Q: What does a mean-field microkinetic model on RPBE//rev-vdW-DF2 (worse than guessing on published processes) give for the RuH₂(PF₃)₄/N₂H₄ thermal ALD process for Ru on Ru(0001) (doses: 10 Pa for 2 s then 100 Pa for 10 s, with 5 s purges) (remark: this model missed its lab check; no growth of Ru; that may be false, as this functional puts deposition too far uphill)?
A: The net growth per cycle (GPC) of Ru at 100 °C is 0.00 atoms/nm², the net growth per cycle (GPC) of Ru at 200 °C is 0.00 atoms/nm², the net growth per cycle (GPC) of Ru at 300 °C is 0.00 atoms/nm² and the net growth per cycle (GPC) of Ru at 400 °C is 0.00 atoms/nm².